{"compound": "intermetallic TiNi6Ga", "space_group": "P4/mmm", "method": "r2SCAN", "unit-cell parameter a [Å]": 3.571, "cell parameter along the c axis [Å]": 7.027, "density [g/cm^3]": 8.707, "⟨d_NN⟩ [Å]": 2.499, "average distance between Ga and its 12 nearest neighbours [Å]": 2.504}
{"compound": "stannite-type Cu2Se4SnZn", "system": "Na_Sn center, 1 in 4", "method": "r2SCAN", "unit-cell parameter a [Å]": 5.675, "cell parameter along the c axis [Å]": 11.51, "⟨d_NN⟩ (dopant site, 4-fold coordination) [Å]": 2.707, "volume change per atom [%]": 0.199}
{"compound": "L10 HgPd", "expt.": "a = 3.026, c = 3.702 Å (AuCu type)", "method": "r2SCAN", "unit-cell parameter a [Å]": 3.056, "cell parameter along the c axis [Å]": 3.781}
{"compound": "rhombohedral AlLaO3", "space_group": "R-3c", "system": "Sc_La center, 1 in 8", "method": "HSE06", "unit-cell parameter a [Å]": 5.340, "cell parameter along the c axis [Å]": 13.07, "volume change per atom [%]": -0.680}
{"compound": "mercury phosphide HgP2", "space_group": "P-3m1", "method": "r2SCAN+D3(BJ)", "unit-cell parameter a [Å]": 3.259, "cell parameter along the c axis [Å]": 7.440}
{"compound": "Heusler Co2GaMn", "space_group": "Fm-3m", "system": "Cr_Mn center, 1 in 8", "method": "r2SCAN", "unit-cell parameter a [Å]": 5.680, "⟨d_NN⟩ (dopant site, 8-fold coordination) [Å]": 2.445, "volume change per atom [%]": 0.010}
{"compound": "Ba2CN2Br2", "space_group": "C2/m", "system": "Se substituting for Br, 1 in 8", "method": "HSE06", "unit-cell parameter a [Å]": 10.34, "lattice parameter b [Å]": 4.654, "cell parameter along the c axis [Å]": 7.924, "⟨d_NN⟩ (dopant site, 14-fold coordination) [Å]": 3.745, "volume change per atom [%]": 0.352}
{"compound": "intermetallic AgIn5", "space_group": "Cmmm", "method": "r2SCAN", "unit-cell parameter a [Å]": 4.571, "lattice parameter b [Å]": 13.94, "cell parameter along the c axis [Å]": 4.570, "density [g/cm^3]": 7.777, "⟨d_NN⟩ [Å]": 3.191, "shortest nearest-neighbor distance [Å]": 3.191}